Computed values

With hybrid DFT (HSE06), we obtain for zinc on the indium site (site 1 of 2) in PbIn$_{2}$ThTe$_{4}$ [P2/m] (1-in-8 replacement) (remark: doubtful: it includes the strain energy of another functional's geometry) a substitution energy of 1.23 eV.

With r2SCAN+rVV10, we obtain for gallium on the indium site in InAgZr$_{2}$ [I4/mmm] (1-in-8 replacement) a density of states within about 0.4 eV of the Fermi level of 0.893 states/eV per atom.

In experiments on Ni4CeB (P6/mmm), a = 5.005 Å (298 K). With DFT (r2SCAN), we obtain for Ni$_{4}$CeB [P6/mmm] a lattice constant a of 4.957 Å and a lattice constant c of 6.964 Å.

With TM, we obtain for BiZrHf (110) [I4mm] (5.3 Å thick film) (remark: doubtful) a density of states within about 0.2 eV of the Fermi level of 1.106 states/eV per atom.

With DFT (r2SCAN), we obtain for Zr$_{3}$GeO (110) [Cmcm] (6.7 Å thick film) a work function of 3.45 eV.

Calculations on a neutral vacant lanthanum site in NbLaO$_{4}$ [P2/c] (supercell of 24 atoms) with hybrid DFT (HSE06) yield a calculated gap between filled and empty levels of 2.069 eV, a net spin moment of the cell of 3 μB and a largest spin moment on one atom of 0.529 μB.

With MS-B86bl, we obtain for the (100) surface of SrS3 [Aea2] (13.5 Å film) (remark: doubtful: this method may have relaxed the cell to another structure than the given one) an ionization energy of 4.79 eV.

With HISS, we obtain for In$_{3}$Se [R$\bar{3}$m] a calculated band gap of 0.00 eV.

With DFT (r2SCAN), we obtain for ordered GeSe$_{0.75}$Te$_{0.25}$ [P2$_{1}$/m] (remark: doubtful: it includes the strain energy of another functional's geometry) a formation energy of -0.14 eV per atom.

Calculations on Zn$_{3}$S$_{2}$Te (010) [Imm2] (11.9 Å thick film) with DFT (LDA) yield an ionization energy of 5.33 eV.

With hybrid DFT (HSE06), we obtain for Pd$_{2}$V (100) [Immm] (12.1 Å thick film) (remark: doubtful: it includes the strain energy of another functional's geometry) a surface energy of 1.95 J/m².

With BEEF-vdW, we obtain for magnesium on the calcium site in Pt$_{9}$Ca$_{2}$Sr [C2/m] (1-in-6 replacement) (remark: doubtful: it includes the strain energy of another functional's geometry) a substitution energy of 1.26 eV.